Simulation summary

Compound	Space group	System	Theory	Remark	Result
zinc blende SiGe	No. 216	vacancy–tin defect pair (V(Si)–Sn(Ge)), an ordered alloy, charge +1, spin 1/2, about Cs symmetry, nucleus: Si with 4 Ge at 2.39 to 2.42 Å, 6.01 Å from the atom with the most spin, mean of 2 alike	DD-PBE0 on HSE06 geometries	sensitive to the k-mesh	∫(ρ↑ − ρ↓) dV over the atom's Voronoi cell 0.020 electrons
HfZrO4	No. 7	nitrogen–aluminum defect pair (N(O)–Al(Hf)), polar orthorhombic phase, Hf and Zr in alternate (001) planes, charge -1, spin 1/2, on the O site with 2 Hf and 1 Zr at a mean 2.11 Å, about C1 symmetry, nucleus: O with 1 Hf at 2.02 Å and 2 Zr at 2.02 to 2.12 Å, 2.9 Å from the atom with the most spin	HSE06 hybrid DFT	this charge is never the stable one	¹⁷O A_iso -7.16 MHz; uniaxial hyperfine constant b of the oxygen-17 nucleus (A∥ = a + 2b) -2.73 MHz; ¹⁷O NQCC -0.95 MHz; η_EFG 0.83; ∫(ρ↑ − ρ↓) dV over the atom's Voronoi cell 0.016 electrons; PAW-sphere s spin population of the atom 0.001 electrons
cubic TaN	No. 225	freestanding 1.91 nm thick membrane with (111) surface orientation, made, 15 atomic planes, top and bottom surfaces terminated by tantalum	PBEsol + non-self-consistent spin-orbit coupling on rescaled r2SCAN geometries	-	density of states at the Fermi level 0.424 states/(eV atom)
hexagonal Hf	No. 194	silver diffusing interstitially	RPBE on r2SCAN geometries	not checked against measurements; too small to resolve in some methods; activation energies built on it missed their lab check	migration barrier in all three dimensions 0.02 eV
Mo(CO)6 on chlorinated rutile TiO2(110) (2.6 terminal Cl and 2.6 bridging Cl per nm²)	-	associative (non-dissociative) adsorption at 0.87 nm⁻²	r2SCAN+rVV10	not checked against measurements; depends on the slab's thickness	adsorption energy (negative if bound) -0.89 eV
near-interfacial O_i defect in an a-HfO2/a-Al2O3 stack	-	depth of 5.1 Å in amorphous Al2O3 from interface 2, 2 O neighbor(s) in charge state +2, 3 Al neighbor(s) in charge state -2	HISS	one site in one model; includes a wider rearrangement of the stack; the defect moves or rebonds away from this site; not converged with the cell's size; the same calculation in HSE06 missed its lab check	defect effective U parameter centered on charge state -1 -1.75 eV
aqueous conversion of [Ba(H3SiO4)(H2O)8]⁺ (capped square antiprismatic, singlet, ligand bound by 1 OH, protonated at O ×2 and coordinated O) to [Ba(H3SiO4)(H2O)7]⁺ (dodecahedral, singlet, ligand bound by 1 OH, protonated at O ×2 and coordinated O)	-	balanced by liquid water; ligand, in any protonation state: silicate	PBE0-D3(BJ)/SMD//B3LYP-D4 with no outer waters	not checked against measurements	ΔG° at 25 °C 2.4 kJ/mol
one B atom on free-standing monolayer 1H-MoS2 with O in place of one S of the upper face	-	-	HSE06-D3(BJ) on r2SCAN+rVV10 geometries	r2SCAN+rVV10 missed the one such barrier measured; bonds of the sheet break open; partly strain, at r2SCAN+rVV10's lattice constant	transition-state energy ETS for penetration (isolated-atom reference) -2.15 eV; energy relative to an adatom on the pristine sheet, at the transition state for passing through 0.81 eV
bare Ir(111)	-	W atom (bonded to 5 Cl, and to 3 Ir of the surface) of intact adsorbed WCl5, coverage 0.98 per nm²	PBEsol ΔSCF on r2SCAN+rVV10 geometries	not checked against measurements; about the mean of a spin-split line; less sure for a transition metal in a compound	XPS chemical shift of W 4f7/2 vs. W bonded to 6 F in WF6(g) (adsorbate-free surface work function added) -7.16 eV
A-type La2O3	-	chromium on the lanthanum site (Cr(La)), charge +1, spin 1, about C3v symmetry, nucleus: La with 7 O at 2.36 to 2.67 Å, 3.98 Å from the atom with the most spin, mean of 6 alike	PBEsol on HSE06 geometries	-	∫(ρ↑ − ρ↓) dV over the atom's Voronoi cell 0.002 electrons
zinc blende ZnS	No. 216	silver on the zinc site (Ag(Zn)), net magnetization 1 μB (q = 0), 0 μB (q = -1)	HSE06 hybrid DFT	such values missed their lab check	Franck–Condon energy EFC in final charge state 0, from the ground-state geometry of initial charge state -1 0.22 eV; Huang-Rhys parameter for charge state 0, from the relaxed geometry of charge state -1 10; effective harmonic phonon energy of the q = 0 potential energy curve in the 0/-1 configuration coordinate diagram 17 meV; Franck–Condon energy EFC in final charge state -1, from the ground-state geometry of initial charge state 0 0.25 eV; Huang-Rhys parameter for charge state -1, from the relaxed geometry of charge state 0 11; effective harmonic phonon energy of the q = -1 potential energy curve in the 0/-1 configuration coordinate diagram 18 meV
gaseous MoO(C2H5)Cl2	-	-	ωB97M-V//ωB97X-D3(BJ)	-	ground-state spin multiplicity 2
clean MgO(100)	-	ordered monolayer of the alcohol C8H18O (R-OH → RO* + H*, R = octyl, H* on a surface anion), 3.25 × 10¹⁴ molecules/cm², 2 per cell	rev-vdW-DF2	protons moved, so the layer isn't quite the equation's product	no. of gauche bonds in tails 0 per cell; average number of bonds to the surface 1 per molecule; average O(molecule)–Mg(surface) bond distance 2.08 Å
hydroxyl-terminated alpha-Al2O3(0001) with 5.1 terminal and 5.1 bridging OH groups per square nanometer	-	surface O atom (bonded to H and Al, and to B of the adsorbate; accepting an H bond from O; 0.1 Å below the adsorbate-free surface's top heavy atom; one of 2 alike) beside reacted BCl3 (split into BCl2 (on O) and Cl (on Al)), surface coverage 0.73 nm⁻²	r2SCAN+rVV10	other products may be lower	interatomic distance between bonded O and H atoms 0.97 Å; interatomic distance between bonded O and Al atoms 2.04 Å; O(surface)-B(adsorbate) bond distance 1.50 Å; H-bond distance as acceptor, measured to the H on the donor O 1.77 Å
otherwise clean InSb(110)	-	reaction C2H5* + H* → C2H6(g) (recombinative desorption) at two top atoms that face each other across a trough (In-C2H5 and Sb-H), 1.80 nm² cell	rev-vdW-DF2//r2SCAN+rVV10	not checked against measurements	reaction energy ΔEr to the isolated products -1.06 eV; reaction energy, final state = products on the surface before desorption -1.27 eV; energy required to desorb the gaseous product 0.21 eV
self-trapped holes (a peroxide at charge +2) in amorphous In-Zn oxide (In:Zn = 1:2)	-	charge +2, as a peroxide ion, with O bonded to Zn at 2.11 Å, In at 2.16 Å, In at 2.32 Å, and O bonded to In at 2.22 Å, In at 2.34 Å	r2SCAN meta-GGA	a learned potential made the glass; the holes would rather be in the valence band	d(O–O) 1.541 Å; harmonic frequency of the defect's highest localized mode with the host clamped 780 cm⁻¹; Bader charge averaged over those O atoms -0.72 e